When HfNb (Fd-3m) is calculated with DFT-HSE06 (remark: without LO-TO splitting), the highest phonon wavenumber at q = 0 (without LO–TO splitting) is 151 cm⁻¹. When KCuO (I4/mmm) (-1.5% (001) biaxial strain) is calculated with DFT-HSE06, the theoretical min. direct gap is 2.912 eV, the energy relative to the unstrained structure is 2.229 meV/atom and the average in-plane stress (tensile positive) is -1.229 GPa. When Cu2HgSnS4 (I-42m) (+1% uniaxial strain parallel to [110]) is calculated with DFT-PBEsol, the lowest optical phonon frequency at Γ (imaginary shown as negative) is 44.60 cm⁻¹. When RbK3Po2 (P-4m2) is calculated with HLE17, the electron effective mass m* is 0.34 mₑ. We ran optB88-vdW on MgSn5 (P-62m) (uniaxial strain ∥ [0001]: +2.25%, transverse dimensions constant) (remark: doubtful) and found that its energy relative to the unstrained structure is 2.747 meV/atom. We ran r2SCAN+D3(BJ) on ClF5 (Cmc2_1) (remark: without LO-TO splitting) and found that its highest phonon wavenumber at q = 0 (without LO–TO splitting) is 746 cm⁻¹. When RbBaAs (F-43m) is calculated with PBEsol on HSE06 bands + SOC, the spherically averaged electron mobility μn (300 K) is 142.6 cm2/V·s. When PtZn2Ga (P6_3/mmc) is calculated with DFT-PBEsol, the lowest optical phonon frequency at Γ (imaginary shown as negative) is 48.23 cm⁻¹, the 300 K lattice-scattering resistivity in the basal plane is 10.26 μΩ·cm, the ρph(300 K) along c is 28.88 μΩ·cm, the λ is 0.424 and the electron mean free path at 300 K is 10.40 nm.